r2SCAN run on SrNiGaGe2 (I4mm) finished: e-ph resistivity at 300 K (I ∥ ab) = 20.24 μΩ cm, e-ph resistivity at 300 K (I ∥ c) = 15.80 μΩ cm, electron-phonon coupling constant λ = 0.310, electronic MFP λe (T = 300 K) = 11.29 nm
r2SCAN run on AlLaPtAu (R3m) finished: e-ph resistivity at 300 K (I ∥ ab) = 16.73 μΩ cm, e-ph resistivity at 300 K (I ∥ c) = 44.40 μΩ cm, electron-phonon coupling constant λ = 0.510, electronic MFP λe (T = 300 K) = 6.904 nm
r2SCAN run on ScAuAg2 (P4mm) finished: e-ph resistivity at 300 K (I ∥ ab) = 15.80 μΩ cm, e-ph resistivity at 300 K (I ∥ c) = 11.19 μΩ cm, electron-phonon coupling constant λ = 0.303, electronic MFP λe (T = 300 K) = 10.30 nm
r2SCAN run on Zn3AlO4 (I-42m) finished: e-ph resistivity at 300 K (I ∥ ab) = 32.24 μΩ cm, e-ph resistivity at 300 K (I ∥ c) = 33.61 μΩ cm, electron-phonon coupling constant λ = 0.456, electronic MFP λe (T = 300 K) = 8.157 nm
r2SCAN run on MgYLu2O (P4/mmm) finished: e-ph resistivity at 300 K (I ∥ ab) = 36.87 μΩ cm, e-ph resistivity at 300 K (I ∥ c) = 33.39 μΩ cm, electron-phonon coupling constant λ = 0.375, electronic MFP λe (T = 300 K) = 6.383 nm
PBEsol run on AlB2-type YB2 finished: e-ph resistivity at 300 K (I ∥ ab) = 11.94 μΩ cm, e-ph resistivity at 300 K (I ∥ c) = 14.42 μΩ cm, electron-phonon coupling constant λ = 0.375, electronic MFP λe (T = 300 K) = 10.18 nm [measured: resistivity 39 μΩ cm (single crystal, in the basal plane, 293 K), resistivity 39 μΩ cm (298 K)]
r2SCAN run on Ca2Cu (I4/mmm) finished: e-ph resistivity at 300 K (I ∥ ab) = 15.42 μΩ cm, e-ph resistivity at 300 K (I ∥ c) = 13.41 μΩ cm, electron-phonon coupling constant λ = 0.293, electronic MFP λe (T = 300 K) = 10.05 nm
r2SCAN run on V2PdCu (P4/mmm) finished: e-ph resistivity at 300 K (I ∥ ab) = 25.89 μΩ cm, e-ph resistivity at 300 K (I ∥ c) = 33.43 μΩ cm, electron-phonon coupling constant λ = 0.582, electronic MFP λe (T = 300 K) = 3.502 nm
r2SCAN run on ScAu5 (P4/mmm), cell parameters taken from YAu5 finished: e-ph resistivity at 300 K (I ∥ ab) = 22.28 μΩ cm, e-ph resistivity at 300 K (I ∥ c) = 25.63 μΩ cm, electron-phonon coupling constant λ = 0.631, electronic MFP λe (T = 300 K) = 6.503 nm
r2SCAN run on Ba2SrZn (P4/mmm) finished: e-ph resistivity at 300 K (I ∥ ab) = 51.57 μΩ cm, e-ph resistivity at 300 K (I ∥ c) = 50.79 μΩ cm, electron-phonon coupling constant λ = 0.457, electronic MFP λe (T = 300 K) = 5.327 nm
r2SCAN run on Y3Pd2Zn (P4/mmm) finished: e-ph resistivity at 300 K (I ∥ ab) = 19.05 μΩ cm, e-ph resistivity at 300 K (I ∥ c) = 44.64 μΩ cm, electron-phonon coupling constant λ = 0.406, electronic MFP λe (T = 300 K) = 5.806 nm
r2SCAN run on Zr4HfRu (P4/mmm) finished: e-ph resistivity at 300 K (I ∥ ab) = 30.55 μΩ cm, e-ph resistivity at 300 K (I ∥ c) = 113.0 μΩ cm, electron-phonon coupling constant λ = 0.677, electronic MFP λe (T = 300 K) = 3.057 nm
r2SCAN run on AuPd2In (I4/mmm) finished: e-ph resistivity at 300 K (I ∥ ab) = 5.600 μΩ cm, e-ph resistivity at 300 K (I ∥ c) = 2.832 μΩ cm, electron-phonon coupling constant λ = 0.160, electronic MFP λe (T = 300 K) = 29.23 nm
PBEsol run on CaAuAl (P-62m), cell parameters taken from CaCuAl finished: e-ph resistivity at 300 K (I ∥ ab) = 19.20 μΩ cm, e-ph resistivity at 300 K (I ∥ c) = 17.34 μΩ cm, electron-phonon coupling constant λ = 0.327, electronic MFP λe (T = 300 K) = 8.619 nm
r2SCAN run on SrLaZn2Sb2 (P-3m1) finished: e-ph resistivity at 300 K (I ∥ ab) = 80.53 μΩ cm, e-ph resistivity at 300 K (I ∥ c) = 72.56 μΩ cm, electron-phonon coupling constant λ = 0.616, electronic MFP λe (T = 300 K) = 3.271 nm
r2SCAN run on TiNi6In (P4/mmm) finished: e-ph resistivity at 300 K (I ∥ ab) = 16.57 μΩ cm, e-ph resistivity at 300 K (I ∥ c) = 21.39 μΩ cm, electron-phonon coupling constant λ = 0.123, electronic MFP λe (T = 300 K) = 12.64 nm
r2SCAN run on PtZnSi (P4/nmm) finished: e-ph resistivity at 300 K (I ∥ ab) = 15.96 μΩ cm, e-ph resistivity at 300 K (I ∥ c) = 26.29 μΩ cm, electron-phonon coupling constant λ = 0.893, electronic MFP λe (T = 300 K) = 5.790 nm
PBEsol run on HfTi2B6 (P6/mmm) finished: e-ph resistivity at 300 K (I ∥ ab) = 5.649 μΩ cm, e-ph resistivity at 300 K (I ∥ c) = 7.310 μΩ cm, electron-phonon coupling constant λ = 0.109, electronic MFP λe (T = 300 K) = 39.80 nm
r2SCAN run on Hf4InGaN2 (P-6m2) finished: e-ph resistivity at 300 K (I ∥ ab) = 20.90 μΩ cm, e-ph resistivity at 300 K (I ∥ c) = 81.72 μΩ cm, electron-phonon coupling constant λ = 0.344, electronic MFP λe (T = 300 K) = 7.762 nm
r2SCAN run on AuAg5 (P4/mmm) finished: e-ph resistivity at 300 K (I ∥ ab) = 2.113 μΩ cm, e-ph resistivity at 300 K (I ∥ c) = 2.645 μΩ cm, electron-phonon coupling constant λ = 0.159, electronic MFP λe (T = 300 K) = 40.86 nm
PBEsol run on La2O (P4/mmm) finished: e-ph resistivity at 300 K (I ∥ ab) = 33.13 μΩ cm, e-ph resistivity at 300 K (I ∥ c) = 30.45 μΩ cm, electron-phonon coupling constant λ = 0.903, electronic MFP λe (T = 300 K) = 3.124 nm
r2SCAN run on T′-La2CuO4 (I4/mmm) finished: e-ph resistivity at 300 K (I ∥ ab) = 19.83 μΩ cm, e-ph resistivity at 300 K (I ∥ c) = 55830 μΩ cm, electron-phonon coupling constant λ = 0.183, electronic MFP λe (T = 300 K) = 13.65 nm
r2SCAN run on Cu5In (R32) finished: e-ph resistivity at 300 K (I ∥ ab) = 4.737 μΩ cm, e-ph resistivity at 300 K (I ∥ c) = 4.058 μΩ cm, electron-phonon coupling constant λ = 0.249, electronic MFP λe (T = 300 K) = 21.04 nm
PBEsol run on face-centered cubic Ag, +1.6% strain applied along the [111] axis finished: e-ph resistivity at 300 K (I ∥ ab) = 1.658 μΩ cm, e-ph resistivity at 300 K (I ∥ c) = 1.725 μΩ cm, electron-phonon coupling constant λ = 0.127, electronic MFP λe (T = 300 K) = 51.64 nm [measured: unstrained Ag (Fm-3m): resistivity 1.63 μΩ cm (293 K), resistivity 1.63 μΩ cm (bulk), electron–phonon coupling constant 0.1 (empirical, from tunnelling, Tc and specific heat)]
r2SCAN run on VSn (I4/mmm) finished: e-ph resistivity at 300 K (I ∥ ab) = 40.18 μΩ cm, e-ph resistivity at 300 K (I ∥ c) = 291.9 μΩ cm, electron-phonon coupling constant λ = 0.565, electronic MFP λe (T = 300 K) = 2.838 nm
PBEsol run on ZrTiC2 (P-3m1), cell parameters taken from ZrTiN2 finished: e-ph resistivity at 300 K (I ∥ ab) = 27.81 μΩ cm, e-ph resistivity at 300 K (I ∥ c) = 17.80 μΩ cm, electron-phonon coupling constant λ = 0.269, electronic MFP λe (T = 300 K) = 13.76 nm
r2SCAN run on Ru3Rh2Ag (P3m1) finished: e-ph resistivity at 300 K (I ∥ ab) = 14.04 μΩ cm, electron-phonon coupling constant λ = 0.696, electronic MFP λe (T = 300 K) = 3.985 nm
r2SCAN run on BaZnGa2Al (I-4m2) finished: e-ph resistivity at 300 K (I ∥ ab) = 22.90 μΩ cm, e-ph resistivity at 300 K (I ∥ c) = 41.79 μΩ cm, electron-phonon coupling constant λ = 0.507, electronic MFP λe (T = 300 K) = 7.025 nm
PBEsol run on CaPtAl2 (R3m), cell parameters taken from BaPtAl2 finished: e-ph resistivity at 300 K (I ∥ ab) = 19.05 μΩ cm, e-ph resistivity at 300 K (I ∥ c) = 38.17 μΩ cm, electron-phonon coupling constant λ = 0.551, electronic MFP λe (T = 300 K) = 7.033 nm
PBEsol run on LaIrGe (P4/nmm) (remark: doubtful) finished: e-ph resistivity at 300 K (I ∥ ab) = 76.70 μΩ cm, e-ph resistivity at 300 K (I ∥ c) = 47.42 μΩ cm, electron-phonon coupling constant λ = 0.281, electronic MFP λe (T = 300 K) = 8.832 nm
r2SCAN run on Ti3C2Ga (P63/mmc) finished: e-ph resistivity at 300 K (I ∥ ab) = 13.53 μΩ cm, e-ph resistivity at 300 K (I ∥ c) = 73.96 μΩ cm, electron-phonon coupling constant λ = 0.227, electronic MFP λe (T = 300 K) = 10.40 nm
r2SCAN run on Mg5Zn (R32) finished: e-ph resistivity at 300 K (I ∥ ab) = 8.270 μΩ cm, e-ph resistivity at 300 K (I ∥ c) = 5.965 μΩ cm, electron-phonon coupling constant λ = 0.293, electronic MFP λe (T = 300 K) = 18.10 nm